Relaxed structures from a DFT study of MoCl4 adsorbed on Si-terminated tetragonal MoSi2(112) precovered with 16.9 Si per nm²

They can include metastable forms and reference structures, such as a clean host or a free molecule. Learned potentials proposed many of the starting structures, and made any amorphous part.

A slab (Cl4Mo25Si81, net moment 1.6 μB), relaxed in rev-vdW-DF2 with the first 48 atoms held:
110
Lattice="12.8556 0 0 -3.222 9.6417 0 0 0 27.5" pbc="T T F"
Si 3.178 3.18 6
Si 9.606 3.18 6
Si -0.039 6.394 6
Si 6.389 6.394 6
Si 3.172 9.608 6
Si 9.6 9.608 6
Si 5.609 2.397 6.673
Si 12.036 2.397 6.673
Si 2.392 5.611 6.673
Si 8.82 5.611 6.673
Si -0.825 8.825 6.673
Si 5.603 8.825 6.673
Mo 1.581 1.583 7.321
Mo 8.009 1.583 7.321
Mo 4.793 4.797 7.321
Mo 11.22 4.797 7.321
Mo 1.576 8.011 7.321
Mo 8.004 8.011 7.321
Si 3.982 0.769 7.968
Si 10.41 0.769 7.968
Si 0.765 3.983 7.968
Si 7.193 3.983 7.968
Si 3.977 7.197 7.968
Si 10.404 7.197 7.968
Si 3.196 3.199 8.641
Si 9.624 3.199 8.641
Si -0.02 6.413 8.641
Si 6.407 6.413 8.641
Si 3.191 9.627 8.641
Si 9.619 9.627 8.641
Mo 5.597 2.385 9.289
Mo 12.024 2.385 9.289
Mo 2.38 5.599 9.289
Mo 8.808 5.599 9.289
Mo -0.836 8.813 9.289
Mo 5.591 8.813 9.289
Si 1.57 1.571 9.937
Si 7.997 1.571 9.937
Si 4.781 4.785 9.937
Si 11.209 4.785 9.937
Si 1.564 7.999 9.937
Si 7.992 7.999 9.937
Si 4 0.787 10.609
Si 10.428 0.787 10.609
Si 0.784 4.001 10.609
Si 7.212 4.001 10.609
Si 3.995 7.215 10.609
Si 10.423 7.215 10.609
Mo 3.179 3.186 11.288
Mo 9.602 3.184 11.287
Mo -0.018 6.383 11.292
Mo 6.415 6.421 11.295
Mo 3.163 9.632 11.265
Mo 9.629 9.633 11.301
Si 5.577 2.417 11.892
Si 12.019 2.41 11.902
Si 2.375 5.594 11.915
Si -0.825 8.786 11.929
Si 5.597 8.822 11.934
Si 8.821 5.592 12.006
Si 1.624 7.983 12.422
Si 1.629 1.588 12.521
Si 8.018 8.088 12.505
Si 7.998 1.611 12.587
Si 4.77 4.825 12.616
Si 11.139 4.783 12.73
Mo 10.401 0.847 13.223
Mo 7.096 4 13.234
Mo -2.363 7.259 13.248
Mo 3.98 7.255 13.158
Mo 4.055 0.706 13.273
Mo 0.817 3.939 13.302
Si 6.63 6.444 13.796
Si 3.21 9.601 13.754
Si 3.22 3.151 13.865
Si 9.426 3.173 13.884
Si 0.01 6.355 13.868
Si 9.563 9.6 13.857
Si 2.88 5.379 14.546
Si 5.946 2.165 14.623
Si 11.621 2.97 14.557
Si -0.985 9.107 14.64
Si 5.381 9.438 14.723
Si 1.445 8.145 14.848
Si 8.642 7.349 15.015
Si 1.135 1.993 15.134
Si 5.989 4.71 15.503
Si 11.056 0.036 15.589
Si 5.082 6.992 15.603
Si 3.451 1.557 15.734
Si -1.666 6.48 15.745
Si 8.155 3.817 15.9
Si 0.403 4.884 15.864
Si 2.981 7.643 16.621
Si 6.744 2.168 16.925
Si 4.579 3.346 16.93
Si 11.622 3.493 16.896
Si 2.533 5.286 16.934
Si -0.628 8.379 16.869
Si -0.373 1.337 16.956
Si 6.402 8.417 17.016
Si 4.342 9.59 16.996
Si 9.831 5.004 17.1
Si 8.447 7.251 17.427
Si -2.74 8.921 17.811
Mo 9.235 5.921 19.341
Cl 8.4 3.74 19.468
Cl -1.374 5.391 19.733
Cl -2.66 8.464 19.94
Cl 7.198 6.778 20.167

A slab (Cl4Mo25Si81, net moment 0.6 μB), relaxed in rev-vdW-DF2 with the first 48 atoms held:
110
Lattice="12.8556 0 0 -3.222 9.6417 0 0 0 27.5" pbc="T T F"
Si 3.178 3.18 6
Si 9.606 3.18 6
Si -0.039 6.394 6
Si 6.389 6.394 6
Si 3.172 9.608 6
Si 9.6 9.608 6
Si 5.609 2.397 6.673
Si 12.036 2.397 6.673
Si 2.392 5.611 6.673
Si 8.82 5.611 6.673
Si -0.825 8.825 6.673
Si 5.603 8.825 6.673
Mo 1.581 1.583 7.321
Mo 8.009 1.583 7.321
Mo 4.793 4.797 7.321
Mo 11.22 4.797 7.321
Mo 1.576 8.011 7.321
Mo 8.004 8.011 7.321
Si 3.982 0.769 7.968
Si 10.41 0.769 7.968
Si 0.765 3.983 7.968
Si 7.193 3.983 7.968
Si 3.977 7.197 7.968
Si 10.404 7.197 7.968
Si 3.196 3.199 8.641
Si 9.624 3.199 8.641
Si -0.02 6.413 8.641
Si 6.407 6.413 8.641
Si 3.191 9.627 8.641
Si 9.619 9.627 8.641
Mo 5.597 2.385 9.289
Mo 12.024 2.385 9.289
Mo 2.38 5.599 9.289
Mo 8.808 5.599 9.289
Mo -0.836 8.813 9.289
Mo 5.591 8.813 9.289
Si 1.57 1.571 9.937
Si 7.997 1.571 9.937
Si 4.781 4.785 9.937
Si 11.209 4.785 9.937
Si 1.564 7.999 9.937
Si 7.992 7.999 9.937
Si 4 0.787 10.609
Si 10.428 0.787 10.609
Si 0.784 4.001 10.609
Si 7.212 4.001 10.609
Si 3.995 7.215 10.609
Si 10.423 7.215 10.609
Mo 3.183 3.186 11.291
Mo 9.604 3.183 11.284
Mo -0.02 6.382 11.288
Mo 6.413 6.425 11.31
Mo 3.163 9.632 11.267
Mo 9.631 9.635 11.294
Si 5.578 2.418 11.89
Si 12.025 2.407 11.901
Si 2.375 5.592 11.917
Si -0.824 8.788 11.928
Si 5.594 8.815 11.942
Si 8.82 5.593 12.011
Si 1.622 7.98 12.415
Si 1.629 1.582 12.518
Si 8.026 8.091 12.501
Si 8.009 1.609 12.579
Si 4.772 4.83 12.626
Si 11.145 4.788 12.71
Mo 10.412 0.838 13.217
Mo 7.103 3.993 13.238
Mo -2.367 7.269 13.23
Mo 3.955 7.254 13.172
Mo 4.051 0.701 13.282
Mo 0.822 3.936 13.298
Si 3.219 9.616 13.743
Si 6.669 6.446 13.82
Si 3.221 3.129 13.87
Si 9.441 3.172 13.862
Si 0.014 6.371 13.856
Si 9.567 9.61 13.853
Si 5.907 2.185 14.625
Si 11.634 2.991 14.56
Si 2.905 5.35 14.558
Si -0.985 9.091 14.676
Si 5.37 9.456 14.687
Si 1.467 8.133 14.823
Si 1.146 1.978 15.129
Si 8.653 7.412 15.06
Si 6.027 4.754 15.524
Si 11.035 0.017 15.61
Si -1.751 6.401 15.651
Si 5.294 7.101 15.704
Si 3.454 1.55 15.772
Si 0.439 4.923 15.833
Si 8.108 3.695 15.871
Si 3.097 7.604 16.506
Si -0.377 1.351 16.917
Si 6.639 2.122 16.924
Si 4.523 3.429 16.903
Si -1.131 3.516 16.914
Si 2.537 5.309 16.948
Si -0.826 8.249 16.925
Si 4.359 9.608 16.938
Si 9.834 4.849 16.956
Si 6.452 8.609 17.277
Si 8.76 6.825 17.433
Si -2.871 8.999 17.921
Mo 7.901 8.039 19.27
Cl 10.369 0.701 19.377
Cl 5.678 7.133 19.414
Cl -2.716 9.054 20.086
Cl 8.54 6.178 20.531

A slab (Cl4Mo25Si81, net moment 1.8 μB), relaxed in rev-vdW-DF2 with the first 48 atoms held:
110
Lattice="12.8556 0 0 -3.222 9.6417 0 0 0 27.5" pbc="T T F"
Si 3.178 3.18 6
Si 9.606 3.18 6
Si -0.039 6.394 6
Si 6.389 6.394 6
Si 3.172 9.608 6
Si 9.6 9.608 6
Si 5.609 2.397 6.673
Si 12.036 2.397 6.673
Si 2.392 5.611 6.673
Si 8.82 5.611 6.673
Si -0.825 8.825 6.673
Si 5.603 8.825 6.673
Mo 1.581 1.583 7.321
Mo 8.009 1.583 7.321
Mo 4.793 4.797 7.321
Mo 11.22 4.797 7.321
Mo 1.576 8.011 7.321
Mo 8.004 8.011 7.321
Si 3.982 0.769 7.968
Si 10.41 0.769 7.968
Si 0.765 3.983 7.968
Si 7.193 3.983 7.968
Si 3.977 7.197 7.968
Si 10.404 7.197 7.968
Si 3.196 3.199 8.641
Si 9.624 3.199 8.641
Si -0.02 6.413 8.641
Si 6.407 6.413 8.641
Si 3.191 9.627 8.641
Si 9.619 9.627 8.641
Mo 5.597 2.385 9.289
Mo 12.024 2.385 9.289
Mo 2.38 5.599 9.289
Mo 8.808 5.599 9.289
Mo -0.836 8.813 9.289
Mo 5.591 8.813 9.289
Si 1.57 1.571 9.937
Si 7.997 1.571 9.937
Si 4.781 4.785 9.937
Si 11.209 4.785 9.937
Si 1.564 7.999 9.937
Si 7.992 7.999 9.937
Si 4 0.787 10.609
Si 10.428 0.787 10.609
Si 0.784 4.001 10.609
Si 7.212 4.001 10.609
Si 3.995 7.215 10.609
Si 10.423 7.215 10.609
Mo 3.179 3.194 11.295
Mo 9.602 3.177 11.281
Mo -0.01 6.392 11.307
Mo 6.419 6.423 11.29
Mo 3.166 9.623 11.261
Mo 9.62 9.635 11.286
Si 5.569 2.403 11.896
Si 12.027 2.41 11.9
Si 2.378 5.61 11.926
Si 5.61 8.831 11.89
Si 8.832 5.582 12.002
Si -0.823 8.792 11.952
Si 1.63 7.983 12.509
Si 8.012 8.072 12.479
Si 1.595 1.608 12.574
Si 7.983 1.58 12.616
Si 4.789 4.829 12.601
Si 11.155 4.773 12.724
Mo 10.403 0.839 13.209
Mo 7.115 3.974 13.209
Mo -2.373 7.227 13.196
Mo 4.055 7.263 13.151
Mo 4.04 0.746 13.296
Mo 0.791 3.971 13.268
Si 3.185 3.263 13.849
Si 6.664 6.393 13.819
Si 3.14 9.511 13.788
Si 9.533 9.567 13.841
Si 9.447 3.174 13.861
Si 0.016 6.377 13.897
Si 11.63 2.932 14.545
Si 6.006 2.122 14.591
Si 2.907 5.515 14.574
Si 5.379 9.295 14.561
Si -1.151 9.565 14.72
Si 8.67 7.346 14.943
Si 1.061 8.316 14.997
Si 1.171 2.61 15.483
Si 5.959 4.586 15.486
Si 11.025 0.035 15.567
Si -1.866 6.4 15.591
Si 5.04 6.816 15.562
Si 3.437 1.8 15.716
Si 8.162 3.799 15.843
Si 0.505 4.919 16.037
Si -0.865 8.255 16.648
Si 2.703 7.873 16.688
Si 6.879 2.061 16.832
Si 4.445 9.507 16.793
Si -0.444 1.379 16.914
Si 11.581 3.571 16.934
Si 6.424 8.227 16.931
Si 2.666 5.466 16.952
Si 4.764 3.217 17.133
Si 9.722 5.047 17.068
Si 8.607 7.159 17.353
Si -2.879 9.039 17.96
Cl 1.747 8.736 18.618
Mo -0.681 8.762 19.04
Cl 2.73 1.482 19.163
Cl -0.659 6.468 19.543
Cl -2.881 8.97 20.232

A slab (Cl4Mo25Si81, net moment 0.9 μB), relaxed in rev-vdW-DF2 with the first 48 atoms held:
110
Lattice="12.8556 0 0 -3.222 9.6417 0 0 0 27.5" pbc="T T F"
Si 3.178 3.18 6
Si 9.606 3.18 6
Si -0.039 6.394 6
Si 6.389 6.394 6
Si 3.172 9.608 6
Si 9.6 9.608 6
Si 5.609 2.397 6.673
Si 12.036 2.397 6.673
Si 2.392 5.611 6.673
Si 8.82 5.611 6.673
Si -0.825 8.825 6.673
Si 5.603 8.825 6.673
Mo 1.581 1.583 7.321
Mo 8.009 1.583 7.321
Mo 4.793 4.797 7.321
Mo 11.22 4.797 7.321
Mo 1.576 8.011 7.321
Mo 8.004 8.011 7.321
Si 3.982 0.769 7.968
Si 10.41 0.769 7.968
Si 0.765 3.983 7.968
Si 7.193 3.983 7.968
Si 3.977 7.197 7.968
Si 10.404 7.197 7.968
Si 3.196 3.199 8.641
Si 9.624 3.199 8.641
Si -0.02 6.413 8.641
Si 6.407 6.413 8.641
Si 3.191 9.627 8.641
Si 9.619 9.627 8.641
Mo 5.597 2.385 9.289
Mo 12.024 2.385 9.289
Mo 2.38 5.599 9.289
Mo 8.808 5.599 9.289
Mo -0.836 8.813 9.289
Mo 5.591 8.813 9.289
Si 1.57 1.571 9.937
Si 7.997 1.571 9.937
Si 4.781 4.785 9.937
Si 11.209 4.785 9.937
Si 1.564 7.999 9.937
Si 7.992 7.999 9.937
Si 4 0.787 10.609
Si 10.428 0.787 10.609
Si 0.784 4.001 10.609
Si 7.212 4.001 10.609
Si 3.995 7.215 10.609
Si 10.423 7.215 10.609
Mo 3.187 3.182 11.314
Mo 9.602 3.185 11.278
Mo -0.009 6.383 11.308
Mo 6.414 6.416 11.291
Mo 3.165 9.627 11.282
Mo 9.62 9.635 11.285
Si 5.577 2.405 11.889
Si 12 2.404 11.912
Si 2.381 5.597 11.902
Si -0.796 8.785 11.9
Si 8.839 5.594 11.979
Si 5.578 8.808 11.977
Si 1.609 1.591 12.505
Si 1.64 7.968 12.532
Si 7.999 8.088 12.484
Si 7.991 1.617 12.566
Si 4.796 4.811 12.613
Si 11.172 4.801 12.716
Mo 7.128 4.003 13.191
Mo 3.98 7.178 13.162
Mo -2.345 7.276 13.208
Mo 4.104 0.721 13.312
Mo 10.375 0.866 13.252
Mo 0.808 3.926 13.308
Si 9.457 3.246 13.825
Si 6.71 6.433 13.773
Si 3.28 9.485 13.785
Si 9.452 9.564 13.834
Si 3.207 3.1 13.904
Si 0.057 6.404 13.88
Si 2.809 5.344 14.501
Si -1.142 9.252 14.45
Si 6.036 2.128 14.554
Si 11.615 2.948 14.583
Si 8.559 0.309 14.995
Si 8.727 7.317 15.007
Si 1.13 2.011 15.145
Si 1.166 8.342 15.114
Si 6.014 4.646 15.465
Si 11.054 0.029 15.647
Si 5.357 6.948 15.553
Si -1.619 6.509 15.709
Si 3.42 1.456 15.835
Si 8.253 4.086 15.802
Si 0.392 4.846 15.851
Si 3.172 7.521 16.177
Si 7.464 1.988 16.504
Si 4.128 3.64 16.531
Si -0.795 8.592 16.668
Si 11.636 3.459 16.938
Si 2.464 5.362 16.95
Si -0.307 1.271 16.977
Si 9.871 5.14 17.124
Si 6.582 8.242 17.083
Si 4.483 9.311 17.314
Si 8.865 7.33 17.438
Si -2.521 9.114 18.275
Cl 5.03 3.196 18.572
Mo 6.957 1.461 18.81
Cl 1.941 9.603 19.114
Cl 8.201 3.434 19.292
Cl 8.47 0.26 20.115

A slab (Cl4Mo25Si81), relaxed in rev-vdW-DF2 with the first 48 atoms held:
110
Lattice="12.8556 0 0 -3.222 9.6417 0 0 0 27.5" pbc="T T F"
Si 3.178 3.18 6
Si 9.606 3.18 6
Si -0.039 6.394 6
Si 6.389 6.394 6
Si 3.172 9.608 6
Si 9.6 9.608 6
Si 5.609 2.397 6.673
Si 12.036 2.397 6.673
Si 2.392 5.611 6.673
Si 8.82 5.611 6.673
Si -0.825 8.825 6.673
Si 5.603 8.825 6.673
Mo 1.581 1.583 7.321
Mo 8.009 1.583 7.321
Mo 4.793 4.797 7.321
Mo 11.22 4.797 7.321
Mo 1.576 8.011 7.321
Mo 8.004 8.011 7.321
Si 3.982 0.769 7.968
Si 10.41 0.769 7.968
Si 0.765 3.983 7.968
Si 7.193 3.983 7.968
Si 3.977 7.197 7.968
Si 10.404 7.197 7.968
Si 3.196 3.199 8.641
Si 9.624 3.199 8.641
Si -0.02 6.413 8.641
Si 6.407 6.413 8.641
Si 3.191 9.627 8.641
Si 9.619 9.627 8.641
Mo 5.597 2.385 9.289
Mo 12.024 2.385 9.289
Mo 2.38 5.599 9.289
Mo 8.808 5.599 9.289
Mo -0.836 8.813 9.289
Mo 5.591 8.813 9.289
Si 1.57 1.571 9.937
Si 7.997 1.571 9.937
Si 4.781 4.785 9.937
Si 11.209 4.785 9.937
Si 1.564 7.999 9.937
Si 7.992 7.999 9.937
Si 4 0.787 10.609
Si 10.428 0.787 10.609
Si 0.784 4.001 10.609
Si 7.212 4.001 10.609
Si 3.995 7.215 10.609
Si 10.423 7.215 10.609
Mo 3.181 3.186 11.316
Mo 9.601 3.188 11.29
Mo -0.019 6.38 11.295
Mo 6.416 6.419 11.312
Mo 3.168 9.63 11.253
Mo 9.63 9.628 11.321
Si 5.576 2.417 11.864
Si 12.008 2.403 11.911
Si 2.369 5.59 11.891
Si -0.83 8.791 11.922
Si 5.601 8.816 11.921
Si 8.835 5.589 12.002
Si 1.62 7.987 12.383
Si 1.631 1.586 12.537
Si 8.014 8.097 12.512
Si 8.012 1.613 12.563
Si 4.768 4.834 12.626
Si 11.137 4.769 12.75
Mo 10.378 0.83 13.228
Mo 7.104 3.994 13.217
Mo 3.956 7.257 13.155
Mo 4.074 0.694 13.281
Mo 0.795 3.936 13.33
Mo -2.318 7.256 13.291
Si 3.247 9.602 13.717
Si 6.724 6.417 13.81
Si 9.383 3.148 13.935
Si 3.216 3.161 13.929
Si 0.036 6.348 13.857
Si 9.587 9.597 13.9
Si 5.97 2.132 14.469
Si 2.783 5.411 14.476
Si 11.583 2.914 14.581
Si -0.851 9.065 14.658
Si 5.403 9.371 14.728
Si 1.563 8.074 14.776
Si 8.685 7.356 15.026
Si 1.069 1.902 15.149
Si 6.012 4.659 15.487
Si 11.041 0.011 15.6
Si 5.161 6.937 15.571
Si 3.417 1.577 15.731
Si -1.713 6.319 15.714
Si 0.309 4.789 15.882
Si 8.072 3.672 16.011
Si 3.09 7.611 16.557
Si 6.468 1.904 16.754
Si 4.208 3.804 16.816
Si 2.403 5.37 16.864
Si -1.232 8.376 16.884
Si -0.393 1.222 17.015
Si 11.558 3.398 16.956
Si 6.508 8.256 17.028
Si 4.454 9.528 17.009
Si 9.703 5.004 17.09
Si 8.683 7.197 17.444
Cl 0.683 8.781 18.028
Mo 4.403 1.699 18.146
Si -2.886 9.024 18.391
Cl 2.147 2.236 18.682
Cl 4.947 4.037 18.996
Cl 5.848 0.915 19.799
